H₂ on Ir(211) in the presence of preadsorbed acac (2.2 ligands/nm²), 1.82 nm² cell, acac: acetylacetonate / rev-vdW-DF2 (remark: it may split as it lands) / net QTAIM charge on the adsorbate 0.00 e / work function change upon adsorption, ΔΦ 0.02 eV / highest unscaled harmonic adsorbate frequency ω_max 4253 cm⁻¹
H adatom on Mo(321) precovered with 1.8 ethylbenzene molecules per nm², 1.67 nm² cell, PhEt: ethylbenzene / rev-vdW-DF2 / net QTAIM charge on the adsorbate -0.47 e / work function change upon adsorption, ΔΦ 0.16 eV / highest unscaled harmonic adsorbate frequency ω_max 1249 cm⁻¹
SiHI₂ adsorbed on the mixed cobalt/silicon-terminated (100) face of CoSi already covered with 4.3 PF₃ species per square nanometer, A = 1.17 nm² / rev-vdW-DF2 / net QTAIM charge on the adsorbate 0.11 e / work function change upon adsorption, ΔΦ 0.05 eV / highest unscaled harmonic adsorbate frequency ω_max 2159 cm⁻¹
MeOH adsorbed on GaN(0001), with H on three in four of the top Ga atoms, molecular adsorption, coverage 0.95 nm⁻² / r2SCAN+rVV10 (remark: the slab has an unscreened polarization field) / net atoms-in-molecules (Bader) charge on the adsorbate 0.03 e / E_vac(after adsorption) − E_vac(before adsorption) -0.85 eV
Ru(C6H6) adsorbed on Al-terminated RuAl(100) precovered with 9.3 Al per nm², 1.07 nm² cell / rev-vdW-DF2 / net QTAIM charge on the adsorbate -1.85 e / work function change upon adsorption, ΔΦ -0.94 eV / highest unscaled harmonic adsorbate frequency ω_max 3099 cm⁻¹
SiHCl₃ adsorbed on the Br-precovered (6.5 nm⁻²), Si-terminated (112) surface of tetragonal MoSi₂, A = 1.24 nm² / rev-vdW-DF2 (remark: the surface itself rearranges; the layer rearranges into a lower form than its reference) / net QTAIM charge on the adsorbate -0.01 e / work function change upon adsorption, ΔΦ 0.18 eV / highest unscaled harmonic adsorbate frequency ω_max 2233 cm⁻¹
CH₂CH on Al/Rh-terminated RhAl(110) with 15.8 preadsorbed Al atoms/nm², A = 1.01 nm² / rev-vdW-DF2 (remark: the surface itself rearranges) / net QTAIM charge on the adsorbate -1.99 e / work function change upon adsorption, ΔΦ 0.02 eV / highest unscaled harmonic adsorbate frequency ω_max 2943 cm⁻¹
AlI₃* on Al-terminated θ-CuAl₂(001) with 8.2 Cl* per nm² already present, A = 1.46 nm² / rev-vdW-DF2 (remark: the surface itself rearranges; the layer rearranges into a higher form than its reference, and a lower one may exist) / net QTAIM charge on the adsorbate 0.12 e / work function change upon adsorption, ΔΦ 0.16 eV / highest unscaled harmonic adsorbate frequency ω_max 395 cm⁻¹
HCO adsorbed at Rh(111) with 2.5 nm⁻² of pre-adsorbed Me-amd, 1.57 nm² cell, Me-amd: N,N'-dimethylacetamidinate / rev-vdW-DF2 / net QTAIM charge on the adsorbate -0.48 e / work function change upon adsorption, ΔΦ 0.05 eV / highest unscaled harmonic adsorbate frequency ω_max 2797 cm⁻¹
RuCp2 adsorbed on Si(100)-(2×1), with one Br on each dimer atom, coverage 0.85 per nm², intact / r2SCAN+rVV10 / net atoms-in-molecules (Bader) charge on the adsorbate 0.03 e / E_vac(after adsorption) − E_vac(before adsorption) -0.27 eV
CH3CH2I adsorbed on Ru(0001) precovered with 2.0 CH2CHCHCH2 per nm², 1.02 nm² cell / rev-vdW-DF2 / net QTAIM charge on the adsorbate 0.02 e / work function change upon adsorption, ΔΦ -0.39 eV / highest unscaled harmonic adsorbate frequency ω_max 3040 cm⁻¹
C2H4 adsorbed on Si-terminated NiSi2(111) precovered with 15.6 Si per nm², 1.15 nm² cell / rev-vdW-DF2 (remark: the surface itself rearranges; the layer rearranges into a lower form than its reference) / net QTAIM charge on the adsorbate -1.14 e / work function change upon adsorption, ΔΦ -0.42 eV / highest unscaled harmonic adsorbate frequency ω_max 3014 cm⁻¹
RuO4 adsorbed on fluorinated rutile TiO2(110), with 5.2 terminal F and 5.2 bridging F per nm², coverage 0.87 per nm², intact / r2SCAN+rVV10 (remark: the surface is metastable, as it has a lower form) / net atoms-in-molecules (Bader) charge on the adsorbate 0.01 e / E_vac(after adsorption) − E_vac(before adsorption) 0.00 eV
Co(CH2CHCH) adsorbed on Co/Si-terminated CoSi2(110) / rev-vdW-DF2 (remark: some starts fell apart, so it may be short-lived) / net QTAIM charge on the adsorbate -1.48 e / change in work function due to adsorption of one adsorbate per 1.21 nm² -0.42 eV / highest unscaled harmonic adsorbate frequency ω_max 3020 cm⁻¹